DFT results

Formula & Space group & Theory & Remark & Result \\
\hline
Cu3In2Sn & No. 38 & DFT-r2SCAN & - & density of states within about 0.2 eV of the Fermi level 0.349 states/eV per atom \\
Ba2Al3FeO8 & P3 & DFT-PBEsol & without LO-TO splitting & highest zone-center phonon 945 cm⁻¹ \\